| Compound | Symmetry | Theory | Maximum local spin moment [μB] |
|---|---|---|---|
| monoclinic Nb2NiO6 | C2/m | hybrid DFT (HSE06) | 1.766 |